Simulation summary

[ωB97X-D3(BJ)] the gas-phase reaction Mo(MeCp)(CO)(NO) + Si(OH)(CH3)(OSiH3)2 → MoH(OSi(CH3)(OSiH3)2)(MeCp)(CO)(NO), second reactant: a molecular model of a silanol beside a methyl; surface modeled: a low-k organosilicate (remark: the path may end in a higher isomer of the product): Hirshfeld (stockholder) charge of molybdenum in the product = 0.51 e
[ωB97X-D3(BJ)] the gas-phase addition MoOCl3 + BCl3 → Mo(BCl2O)Cl4: Hirshfeld (stockholder) charge of molybdenum in the product = 0.72 e, Hirshfeld (stockholder) charge of boron in the product = 0.21 e